Calculated properties

Within PBEsol on rescaled r2SCAN geometries, a neutral missing aluminum atom (Va_Al) in AlV2C (P6_3/mmc, No. 194) (Δμ_Al = 0 relative to the pure element) (remark: not checked against measurements) is found to have a ΔEf of 2.99 eV.
Within RPBE on rescaled r2SCAN geometries, a neutral Ta vacancy in Ta2N (P-31m) (removed Ta referred to the pure element) (remark: not checked against measurements) is found to have a ΔEf of 2.20 eV.
A neutral missing tantalum atom (v_Ta) in TaN (P-6m2, No. 187) (Δμ_Ta = 0 relative to the pure element) was studied in RPBE on rescaled r2SCAN geometries (remark: not checked against measurements), where its ΔEf equals 3.04 eV.
Within PBEsol on rescaled r2SCAN geometries, a neutral Al vacancy in CuAl2 (I4/mcm) (removed Al referred to the pure element) (remark: not checked against measurements) is found to have a ΔEf of 1.52 eV.
A neutral missing ruthenium atom (v_Ru) in Al3Ru2 (I4/mmm, No. 139) (Δμ_Ru = 0 relative to the pure element) was studied in RPBE on rescaled r2SCAN geometries (remark: not checked against measurements), where its ΔEf equals 2.34 eV.
A neutral missing rhodium atom (v_Rh) in RhSi (Pnma, No. 62) (Δμ_Rh = 0 relative to the pure element) was studied in r2SCAN+rVV10 on rescaled r2SCAN geometries (remark: not checked against measurements), where its ΔEf equals 3.01 eV.
Within r2SCAN meta-GGA, a neutral lattice vacancy (v_W) in W (Pm-3n, No. 223) (lowest-energy W site) (remark: not checked against measurements) is found to have a ΔEf of 3.78 eV. In experiments on W (Im-3m), the vacancy formation energy is 4 eV (positron annihilation).
Within r2SCAN+rVV10 on rescaled r2SCAN geometries, a neutral Al vacancy in Al (Fm-3m) (remark: not checked against measurements) is found to have a ΔEf of 0.83 eV. In experiments on Al (fcc, Fm-3m), the vacancy formation energy is 0.68 eV (muon trapping).
A neutral missing titanium atom (v_Ti) in TiRu (Pm-3m, No. 221) (Δμ_Ti = 0 relative to the pure element) was studied in RPBE on rescaled r2SCAN geometries (remark: not checked against measurements), where its ΔEf equals 3.35 eV.
A neutral Si vacancy in Pd2Si (P-62m) (the lowest of the inequivalent Si sites, removed Si referred to the pure element) was studied in PBEsol on rescaled r2SCAN geometries (remark: not checked against measurements), where its ΔEf equals 2.95 eV.
A neutral missing aluminum atom (v_Al) in Al3Ni2 (P-3m1, No. 164) (lowest-energy Al site, referenced to elemental Al) was studied in PBEsol on rescaled r2SCAN geometries (remark: not checked against measurements), where its ΔEf equals 3.15 eV.
Within PBEsol on rescaled r2SCAN geometries, a neutral missing silicon atom (v_Si) in Mo3Si (Pm-3n, No. 223) (Δμ_Si = 0 relative to the pure element) (remark: not checked against measurements) is found to have a ΔEf of 3.92 eV.